Task: estimate the r2SCAN result for Ge on P's site in zinc-blende InP (F-43m) (net spin 1 μB at charge 0 and 0 μB at charge -1) (remark: such values missed their lab check).
Answer: effective vibrational energy ħΩ of the charge 0 state along the 0/-1 configuration coordinate 11 meV, relaxation energy in charge state -1, from the equilibrium geometry of charge state 0 0.10 eV, Huang–Rhys factor on the q = -1 potential energy surface, starting from the q = 0 structure 5.2, effective vibrational energy ħΩ of the charge -1 state along the 0/-1 configuration coordinate 16 meV and full width at half maximum of the emission band at 0 K for electron capture at charge 0 0.12 eV

Q: What does PBEsol give for the band of the umbrella of CH3 bonded to C (4 modes per cell) at the reacting site after the step SiH3(NiPr2) → SiH3* + NiPr2* on pristine Mo(110) (1.1 nm² surface cell) (remark: not checked against measurements; the product may have lower forms)?
A: The surface-normal component of the infrared intensity per cell is 6.5 km/mol.

Task: estimate the HSE06 result for AlN (wurtzite), Ga content 4.17% and Gd content 4.17% of cation sites (fully relaxed, single Al44Ga2Gd2N48 SQS) (remark: not checked against measurements).
Answer: a 3.140 Å and c lattice parameter 5.014 Å

Task: estimate the HSE06 on r2SCAN geometries result for an O atom (bonded to 2 In and 1 Ga; 3.38 Å from the defect) at an O vacancy with one H 2.6 Å away (charge -1; as H on metal; the missing O was bonded to 1 In, 1 Ga and 1 Zn; the metals nearest to the vacant site are In at 1.5 Å, Ga at 1.6 Å, Ga at 2.6 Å, Ga at 3.5 Å and Ga at 3.6 Å) in amorphous InGaZnO4 (a-InGaZnO4) (remark: such values missed their lab check; a learned potential made the glass; the structure isn't a minimum in HSE06; metals trap two of the electrons, and in HSE06 such forms are almost never as stable as charge +1).
Answer: C_Q(¹⁷O) 5.09 MHz

Task: estimate the r2SCAN+rVV10 result for one Ar atom in non-crystalline Ga2O3 (at one cell's bottleneck, in a ring of 5 Ga and 5 O atoms, centred 1.67 Å from the nearest atom of the undisturbed glass, closest contact Ar to O 2.36 Å, at the transition state) (remark: a learned potential made the glass; bonds of the glass change; a lower path may be missing; the top is approximate, as no saddle converged).
Answer: harmonic wavenumber ν̃ of the highest-frequency guest mode in a rigid glass matrix 350 cm-1 and rigid-host harmonic frequency ω of guest mode 2 (in descending order of frequency) 260 cm-1

Task: estimate the DD-r2SCAN result for substitutional Al on the Y site in cubic Y2O3 (#206) (Y site type: 6 × O at mean 2.28 Å, spin polarization 0 μB at q = 0 and 1 μB at q = -1) (remark: the host also self-traps holes; such values missed their lab check).
Answer: photon energy of vertical emission on hole capture at charge -1, if radiative 4.68 eV

Task: estimate the PBEsol result for Ag_5 adsorbed on the (2×1) O/W(110) surface with 0.50 ML O in triply coordinated sites (non-reacted adsorption configuration) (remark: the same calculation in r2SCAN+rVV10 missed its lab check; a larger cell may hold a lower, longer shape; the flat form isn't level).
Answer: relative energy of the upright or heaped isomer with respect to the flat-lying isomer -0.25 eV

Q: What does LAK on r2SCAN geometries give for an O atom (bonded to 1 In and 2 Ga; 2.80 Å from the defect) at an O vacancy with one H 2.2 Å away (charge -1; as H on metal; the missing O was bonded to 2 In and 1 Zn; the metals nearest to the vacant site are Zn at 1.7 Å, In at 2.0 Å, In at 2.4 Å, Zn at 2.9 Å and Ga at 3.5 Å) in amorphous In-Ga-Zn-O (In:Ga:Zn = 2:1:2) (remark: such values missed their lab check; a learned potential made the glass; metals trap two of the electrons, and in HSE06 such forms are almost never as stable as charge +1)?
A: The C_Q(¹⁷O) is 5.06 MHz.

Q: What does TASK give for an In vacancy near the interface of Al2O3 on In-terminated InP(001) (6.5 Å into the InP from interface 1, the upper cation-terminated (001) face of InP against Al2O3, site bonded to 4 P) (remark: one site in one model; a metastable level in HSE06; the defect moves or rebonds away from this site; not converged with the cell's size; the same calculation in HSE06 missed its lab check)?
A: The (+1/0) charge transition level above the VBM of InP is 0.97 eV.

Task: estimate the PBEsol on HSE06 geometries result for a Mn–F defect pair (Mn_Ga–F_i) in wurtzite GaN (#186) (charge -1, spin 2, about Cs symmetry, nucleus: Ga with 4 N at 1.94 to 1.96 Å, 3.2 Å from the atom with the most spin).
Answer: ⁶⁹Ga quadrupole coupling constant -4.24 MHz and site spin magnetisation (Voronoi-cell integration) 0.010 electrons

Q: What does RPBE give for Ga substituting for Ag at the Σ9 (221)[1-10] symmetric tilt grain boundary in fcc Ag (one Ga atom per 0.51 nm² of boundary, pulled along its normal at 0 K with the lateral lattice held, 80-site bicrystal 5.8 Å across at its narrowest with boundaries 14 Å apart) (remark: not checked against measurements; usually a few % past an instability)?
A: The theoretical tensile strength from the maximum of the normal stress–strain curve is 5.3 GPa.

Task: estimate the r2SCAN+rVV10 result for Cl adsorbed on clean Co(0001), coverage 4.8 nm⁻² (0.63 nm² supercell) (remark: this method missed its lab check on level shifts).
Answer: Φ 5.09 eV and ΔWF vs. unmodified surface 0.02 eV

Q: What does RPBE ΔSCF on r2SCAN+rVV10 geometries give for a C atom (in C2H5; bonded to 3 H and C) of the adsorbed product of the step ZnEt2 → ZnEt* + Et* on bare Cu(110) surface (adsorbed at a surface density of 0.93 × 10¹⁴ per cm²) (remark: not checked against measurements; the product may have lower forms)?
A: The C 1s CLS (reference: C bonded to 3 H and C in gas-phase Et2Zn, work function φ of the adsorbate-free surface added) is -1.84 eV.

Q: What does HSE06 give for interstitial P in galena (PbS) (Fm-3m)?
A: The closest phosphorus–sulfur distance, charge state +3 is 2.07 Å and the closest phosphorus–sulfur distance, charge state -1 is 2.06 Å.

Task: estimate the DD-PBE0 on HSE06 geometries result for substitutional Y on the Hf site in Hf1 O2 (#29) (charge +1, spin 1, about C1 symmetry, nucleus: O with 3 Hf at 2.07 to 2.18 Å, 6.69 Å from the atom with the most spin) (remark: a lower, rearranged state exists; the defect's images may have set the spin's place; the electron may be partly the host's own).
Answer: Fermi contact hyperfine coupling a_iso of ¹⁷O -3.13 MHz, ¹⁷O anisotropic HFCC A_aniso (A∥ = A_iso + 2A_aniso) -3.74 MHz, nuclear quadrupole coupling constant of ¹⁷O 0.87 MHz and site spin magnetisation (Voronoi-cell integration) 0.042 electrons

Q: What does harmonic transition-state theory on RPBE//rev-vdW-DF2 give for the reaction CH3C(CH2)CH2* → tmm* + H* on Al/Cu-terminated η2-CuAl(001) (axes b < c < a) (tmm: trimethylenemethane) (remark: the barrier may be too low, as DFT didn't follow the whole path)?
A: The log10 of the rate constant of the forward reaction in s⁻¹ at 200 °C is 3.5, the log10 of the rate constant of the forward reaction in s⁻¹ at 300 °C is 5.1, the log10 of the rate constant of the forward reaction in s⁻¹ at 400 °C is 6.2 and the log₁₀(k_−1/s⁻¹), reverse step, per site with θ = 1 for each reacting adsorbate, T = 300 °C is 3.5.

Q: What does r2SCAN-D4/SMD//B3LYP-D4 give for the aqueous cleavage of the Si-N bond of Si(OH)3-NHSiH3 (a cluster model of silicon nitride) by water (2 further explicit waters, in pure water, associative path) (remark: this method missed its lab check; ωB97M-V's Si-N barriers are far below those from measured etch rates)?
A: The overall free-energy barrier ΔG‡ (25 °C, largest climb from the reactants or any earlier minimum) is 73.4 kJ mol⁻¹ and the log10 k (Eyring, per bond, k in s⁻¹, 25 °C, pure water) is -0.1.

Q: What does PBEsol (partly with r2SCAN force constants) + T-matrix give for substitutional Zr on the Mg site in rock-salt MgO (net charge +2 e) (remark: not checked against measurements; the defect's scattering is probably a little low; a charged defect's resonance can depend on the cell's size)?
A: The minimum resonant phonon-scattering frequency, sharp or broad, from the phase shifts δ(ω) is 5.3 THz.

Task: estimate the r2SCAN+rVV10 result for the reaction In(dmae)2* + F* → In vacancy + InF(dmae)2(g) (dmae = 2-dimethylaminoethoxide) at a top In atom (originally bonded to 3 O and 3 F) on fluorinated bixbyite In2O3(111), with 3.4 F per nm² (1.78 nm² cell) (remark: not checked against measurements; a state may be metastable; crowded by its periodic images).
Answer: energy cost of releasing the etch product from the surface into the gas phase 6.18 eV

Task: estimate the collision-limit rate theory on PW6B95-D3(BJ)//ωB97X-D3(BJ) result for the vapor-phase conversion of GaF3 to Ga(CH3CH(CH3)O)F2 by protonolysis with CH3CH(CH3)OH (byproduct HF) (remark: the same calculation in ωB97M-V missed its lab check on rates; no saddle was found, and the real rate may be far lower; the pair may be trapped as a complex).
Answer: upper limit to log₁₀ k at 100 °C (high-pressure limit, k in cm³ molecule⁻¹ s⁻¹) -12.2, upper limit to log₁₀ k at 200 °C (high-pressure limit, k in cm³ molecule⁻¹ s⁻¹) -11.9, upper limit to log₁₀ k at 300 °C (high-pressure limit, k in cm³ molecule⁻¹ s⁻¹) -11.7 and upper limit to log₁₀ k at 400 °C (high-pressure limit, k in cm³ molecule⁻¹ s⁻¹) -11.6

Task: estimate the r2SCAN+rVV10 result for tetragonal (P4mm) PbZr0.5Ti0.5O3(001) sandwiched between short-circuited Pd(001) electrodes (16 cation planes thick, ending in (Zr,Ti)O2 below and PbO above, ordered alloy, fcc Pd strained to fit the film, single domain, polarized away from the top interface, planes counted from the interface that the polarization points away from) (remark: not checked against measurements; an interface reacted).
Answer: layer-resolved density of states at EF for cation layer 13 0.00052 per eV per cation, layer-resolved density of states at EF for cation layer 14 0.0095 per eV per cation, layer-resolved density of states at EF for cation layer 15 0.021 per eV per cation and layer-resolved density of states at EF for cation layer 16 0.089 per eV per cation

Task: estimate the r2SCAN on HSE06 geometries result for the N–vacancy pair (N_Ge–V_Ge) in diamond-cubic Ge (at the measured lattice, charge 0, spin 1/2, about Cs symmetry, nucleus: Ge with 3 Ge at 2.45 to 2.47 Å, with the most spin) (remark: probably depends on the cell's size; sensitive to the k-mesh).
Answer: site spin magnetisation (Voronoi-cell integration) 0.319 electrons

Q: What does optB86b-vdW on r2SCAN geometries give for substitutional Sn on the N site in N3 Nb4 (#139) (energetically preferred site among the inequivalent ones) (remark: not checked against measurements)?
A: The defect formation energy of dissolved Sn, chemical potentials set by bulk Sn and N2 is 9.74 eV.

Task: estimate the ωB97M-V//ωB97X-D3(BJ) result for the reactant complex of the gas-phase reaction Mo(N(CH3)2)4 + C6H5OH → Mo(OC6H5)(N(CH3)2)3 + HN(CH3)2 (singlet; second reactant: a molecular model of a phenolic hydroxyl; surface modeled: an oxidised carbon mask, or a resist) (remark: not checked against measurements).
Answer: relative enthalpy at 298 K (vs. separated reactants) -33.0 kJ mol⁻¹